Calculated properties

When MoN(CO)3* on the Mo/N-terminated β-Mo2N(001) surface is calculated with rev-vdW-DF2, the longest C-O bond length in the adsorbate is 1.36 angstrom and the d_Mo–N of the adsorbed species is 1.96 angstrom.
When cobalt–CH3C(O)CHC(CH2)O fragment on the Si-terminated CoSi2(111) surface is calculated with rev-vdW-DF2, the longest C-O bond length in the adsorbate is 1.36 angstrom and the d_Co–O of the adsorbed species is 1.91 angstrom.
When adsorbed SiHOC(CH3)(CHC(CH3)(O)) on CoSi(100) with Co/Si termination is calculated with rev-vdW-DF2, the longest C-O bond length in the adsorbate is 1.41 angstrom, the d_O–Si of the adsorbed species is 1.68 angstrom and the d_Si–H of the adsorbed species is 1.64 angstrom.
We ran rev-vdW-DF2 on Ni(acac)2 adsorbed on Si-terminated NiSi2(111) (acac: acetylacetonate) and found that its longest C-O bond length in the adsorbate is 1.34 angstrom.
When Ir(CH2CHCH2)(CO)2 adspecies on the Si-terminated (011) surface of IrSi (cell axes b < a < c) is calculated with rev-vdW-DF2, the longest C-O bond length in the adsorbate is 1.19 angstrom.